According to PBEsol, an iridium-on-cobalt substitution (next to 8 Si) in MoCo3Si5 in No. 119 (substitution level 1/12) has a substitution energy of 0.10 eV.

According to r2SCAN, a mercury-on-copper substitution in ScCuSnS3 in No. 11 (substitution level 1/6) (remark: doubtful) has a substitution energy of 2.16 eV.

According to r2SCAN, MoCoGe4 in No. 26 has a unit-cell edge length a of 3.455 Å, a lattice parameter b of 8.090 Å, a c of 6.354 Å, a density ρ of 8.328 g cm⁻³, a ⟨dNN⟩ of 2.489 Å and a minimum atomic pair distance r_min of 2.376 Å.

At the PET-OMat-S (machine-learned potential) level, Ti4InC2P in No. 187 shows a formation energy of -0.87 eV/atom.

At the PBEsol level, the (1 0 0) Cu2SiSe3 surface in No. 36 (film thickness 11.5 Å) shows a calculated Eg^dir of 1.139 eV.

According to PBEsol, a (001)-oriented film of Nb2Co7 (thickness of about 12 Å, with substitution of the outermost Co by Ru) has a workfunction of 5.07 eV.

At the PBEsol level, Ba3RaF8 in No. 221 shows a static εr of 8.5.

According to r2SCAN, Mg substituting for In in Sc3Ni8In in R3m (1 in 4) has a DOS near EF (about ±0.4 eV) of 0.794 states/eV per atom.

At the PBEsol level, a cadmium substitutional in body-centered cubic Na (substitution level 1/32) shows a unit-cell edge length a of 4.136 Å, a mean distance between the dopant and its 8 nearest neighbours of 3.361 Å and a volume change per atom of -2.575 %.

According to LDA, a neutral Zr vacancy (site 2 of 2) in Pb3Zr2TiO9 in P3m1 (30-atom cell) (remark: doubtful: the moment doesn't fit the electron count, so bands are partly filled on this k-mesh) has a net spin magnetisation per cell of 3.437 Bohr magnetons and a maximum site-projected spin moment of 1.019 Bohr magnetons.

At the HSE06 level, a neutral gold antisite on the aluminum site in Pd4Au3Al in No. 139 (32-atom host supercell, chemical potentials taken from the elemental phases) (remark: doubtful: it includes the strain energy of another functional's geometry) shows a formation enthalpy of 2.56 eV.

According to PBEsol, ZrTa2Ir2Ga2 in No. 166 has a DOS near EF (about ±0.4 eV) of 0.405 states/eV per atom.

At the r2SCAN level, an antimony-on-molybdenum substitution in La2MoO5 in No. 87 (substitution level 1/4) shows a substitution energy of 2.50 eV.

At the BLYP level, a lead-on-germanium substitution in ordered BeGeP0.5As1.5 in No. 5 (substitution level 1/8) (remark: doubtful: it includes the strain energy of another functional's geometry) shows a substitution energy of 0.89 eV.

At the HSE06 level, the (1 1 0) Rb2IrO2F4 surface in No. 12 (film thickness 20.7 Å) (remark: doubtful: the cells may be in different spin or electronic states, so their differences needn't come from the stated change) shows a maximum site-projected spin moment of 0.433 Bohr magnetons.

At the PBEsol level, a tellurium-on-calcium substitution in Ca2SnO4 in No. 55 (substitution level 1/8) shows a substitution energy of 6.28 eV.

At the MACE-MPA-0 (machine-learned potential) level, La3Al2Sn2 in No. 71 shows a formation energy of -0.67 eV/atom.

At the HSE06 level, a neutral yttrium antisite on the magnesium site in MgYHgTl in No. 216 (supercell of 32 atoms) shows a calculated occupied-unoccupied gap of 0.000 eV.

According to LDA, MgZn2InGaO6 in No. 6 has a calculated Eg of 1.07 eV.

According to mBEEF, Co substituting for Te in gamma-TeO2 in P212121 (1 in 8) has a net spin magnetisation per cell of 5 Bohr magnetons and a maximum site-projected spin moment of 3.040 Bohr magnetons.

At the vdW-DF-C09 level, the (11-20) surface of YGa3Al2 in P-3m1 (11.3 Å film) (remark: doubtful: it includes the strain energy of another functional's geometry) shows a surface energy σ of 1.22 J m-2.

At the HSE06 level, a boron-on-nitrogen substitution (site 2 of 3) in Hf5TiC3N3 in No. 156 (substitution level 1/9) shows a DOS near EF (about ±0.4 eV) of 0.186 states/eV per atom.

According to HISS+SOC, the (1 0 0) Bi2O2Se surface in No. 15 (film thickness 8.3 Å) has a calculated Eg^dir of 2.452 eV.

According to r2SCAN, a neutral gallium interstitial in In3Ga2AlAs6 in No. 6 (supercell of 24 atoms) has a greatest distance moved by any host atom of 0.247 Å.